CsAgPS3 in C2/m was studied in r²SCAN+rVV10, where its energy offset between the first and second valence bands equals 0.09 eV.
Within DFT-r2SCAN, Rh4RuY5 in P4/mmm is found to have a CIE L* of 72, a redness (a*) of 5, a CIELAB yellow-blue coordinate b* of 10 and a C* of 12.
Within DFT-r2SCAN, Ac2CaIrO6 in P2_1/c is found to have an Ir local moment of 0.49 Bohr magnetons.
Ni2Zn in C2/m was studied in DFT-r2SCAN, where its density of states at the Fermi level equals 0.59 per eV per atom.